DFT-r2SCAN gives Zr₃CSb (space group #63) a zirconium 4d density of states at the Fermi energy per eV per zirconium atom of 0.64, a carbon 2p density of states at the Fermi energy per eV per carbon atom of 0.079, an antimony 5s density of states at the Fermi energy per eV per antimony atom of 0.009 and an antimony 5p density of states at the Fermi energy per eV per antimony atom of 0.093.

DFT-r2SCAN predicts that SnPd₁₄Cr (space group #123) has a chromium 3d density of states at the Fermi energy per eV per chromium atom of 1.90, a palladium 4d density of states at the Fermi energy per eV per palladium atom of 1.19, a tin 5s density of states at the Fermi energy per eV per tin atom of 0.11 and a tin 5p density of states at the Fermi energy per eV per tin atom of 0.28.